Calculated properties

Calculations on V2Al3 (C2/m) (-1% axial strain in the [001] direction) with PET-OMAD-S (machine-learned potential) yield a cell volume per atom of 14.2 A^3/atom.
Calculations on NbMo2 (P4/mmm) with DFT-PBEsol (remark: without LO-TO splitting) yield a highest optical phonon frequency at Γ of 261 cm-1.
With AM05, we obtain for LiMnSb (P4/nmm) (remark: not the ground state) an electronic density of states near the Fermi level (within about 0.2 eV) of 0.717 states/eV per atom, a near-EF spin polarization of -28.96 % and a maximum atom-resolved spin moment of 3.606 μ_B.
Calculations on Mo3Rh2Cu3 (P-4m2) with DFT-r2SCAN yield a basal-plane resistivity due to electron-phonon scattering at 300 K of 32.07 μΩ cm, a 300 K lattice-scattering resistivity along c of 34.78 μΩ cm, an electron-phonon coupling strength λ of 0.541 and an electron MFP at 300 K of 3.788 nm.
With r²SCAN+rVV10+SOC, we obtain for Ba2AgCu (R3m) ((11-20) plane strained biaxially by -1%) a calculated energy band gap of 0.00 eV.
With WC, we obtain for germanium (1 GPa) an electronic density of states near the Fermi level (within about 0.2 eV) of 0.017 states/eV per atom.
With DFT-PBEsol, we obtain for YAgSe2 (P3m1) a C33 of 87.79 GPa, a C44 of 8.53 GPa, a Γ-point frequency of the computational cell's topmost phonon branch of 208.7 cm-1, a ν (Hill average) of 0.385, a longitudinal sound velocity vl (polycrystalline) of 3.782 km s⁻¹ and a polycrystalline shear wave velocity of 1.635 km s⁻¹.
With SevenNet-0 (machine-learned potential), we obtain for BaMgIn3 (I-4m2) a minimum optical phonon frequency ω_min at the Γ point (imaginary modes negative) of 25.72 cm-1.